According to HSE06, a neutral Ag-on-Ru antisite defect (AgRu) (next to 2 Co, 4 Nb and 6 Ru) in Nb3Ru5Co2Ag2 (space group Pm) (simulation box of 24 atoms) has a density of states within about 0.4 eV of the Fermi level of 0.401 states/eV per atom, a spin polarisation near the Fermi level of -18.69 %, a net spin moment of the cell of 7.597 μB and a largest spin moment on one atom of 1.958 μB.
At the GGA-PBEsol level, Hf3Co2Ni2Si5 (space group Pmm2) shows a density of states within about 0.4 eV of the Fermi level of 0.587 states/eV per atom.
According to PBEsol+SOC, Sb substituting for Au in Ti3AuH3 (space group Pm-3n) (1 in 4) has a density of states within about 0.4 eV of the Fermi level of 0.555 states/eV per atom.
According to TM, Ag2Cu2Al3 (space group R3m) has a density of states within about 0.4 eV of the Fermi level of 0.282 states/eV per atom.
According to vdW-DF-C09, V11Ir (space group Immm) has a density of states within about 0.4 eV of the Fermi level of 1.243 states/eV per atom.
According to LDA, Sn incorporated on the Mg sublattice (SnMg) in MgMnP (space group P4/nmm) (substitution level 1/8) has a density of states within about 0.4 eV of the Fermi level of 0.691 states/eV per atom, a spin polarisation near the Fermi level of -11.92 %, a net spin moment of the cell of 16.18 μB and a largest spin moment on one atom of 2.157 μB.
At the v2-sregTM level, S incorporated on the P sublattice (SP) in chromium monophosphide (space group P-6m2) (doped with 5.56% sulfur) shows a density of states within about 0.4 eV of the Fermi level of 0.567 states/eV per atom.
According to r2SCAN+SOC, Au substituting for Ni in L12 Ni3Ge (space group Pm-3m) (8.33% Au) has a density of states within about 0.4 eV of the Fermi level of 0.524 states/eV per atom.
According to rVV10, a neutral Pt-on-Se antisite defect (PtSe) (site 1 of 4) in TaPt3Se8 (space group P-3m1) (simulation box of 36 atoms) has a density of states within about 0.4 eV of the Fermi level of 0.306 states/eV per atom.
At the r2SCAN+rVV10 level, Li incorporated on the Pd sublattice (LiPd) in B20 PdAl (substitution level 1/16) shows a density of states within about 0.4 eV of the Fermi level of 0.221 states/eV per atom.
At the SCAN+rVV10 level, As incorporated on the Sb sublattice (AsSb) in Ti10Al3Sb3 (space group P-62m) (substitution level 1/6) shows a density of states within about 0.4 eV of the Fermi level of 0.776 states/eV per atom.
At the BEEF-vdW level, In incorporated on the Ga sublattice (InGa) in Zr2GaC (space group R3m) (substitution level 1/7) shows a density of states within about 0.4 eV of the Fermi level of 0.439 states/eV per atom.
According to HSE06, Zn incorporated on the Fe sublattice (ZnFe) (next to 2 Fe and 10 Mn) in Mn13Fe3 (space group Amm2) (substitution level 1/6) (remark: doubtful: it relaxed to a cell whose proportions differ from the given one's by over 8%) has a density of states within about 0.4 eV of the Fermi level of 0.445 states/eV per atom, a spin polarisation near the Fermi level of -43.31 %, a net spin moment of the cell of 123.5 μB and a largest spin moment on one atom of 4.353 μB.
According to SG4, a neutral missing Co atom (VCo) in Zr2Co2Au (space group P4/mbm) (simulation box of 30 atoms) has a density of states within about 0.4 eV of the Fermi level of 0.947 states/eV per atom.
According to HSE06, Zr incorporated on the Ti sublattice (ZrTi) in TiRuPtAl (space group P4mm) (substitution level 1/8) has a density of states within about 0.4 eV of the Fermi level of 0.293 states/eV per atom.
At the GGA-PBEsol level, La5YNi4Au4 (space group P-1) shows a density of states within about 0.4 eV of the Fermi level of 0.730 states/eV per atom and an energy of mixing from La3Ni2Au2 and Y3Ni2Au2 in the C2/m structure of 8.647 meV/atom.